{"formula": "L12 scandium trialuminide", "case": "Co atom occupying an Al lattice site", "xc": "r2SCAN", "remark": "not checked against measurements", "highest slope of formation energy vs. tensile strain among defect orientations, uniaxial stress along [100] [meV/%]": 22}